| Compound | Symmetry | Case | Functional | Result |
|---|---|---|---|---|
| tetragonal Hf-Ag-Pt-Zn compound HfAgPtZn | No. 119 | in the unit cell of HfRhPtZn | DFT-r2SCAN | mean distance to the nearest neighbour 2.751 Å; mean distance from the Ag site to its 12 nearest neighbours 2.811 Å |
| tetragonal Al5As3P2 | No. 119 | - | vdW-DF2 | hole mass (harmonic mean over directions) 0.282 m_e |
| Ca2BiSb2 | Immm | - | DFT-HSE06 | density of states within about 0.2 eV of the Fermi level 0.348 states/eV per atom |
| tetragonal Ta-Rh-Au compound Ta4Rh3Au | No. 139 | - | DFT-HSE06 | theoretical band gap 0.00 eV |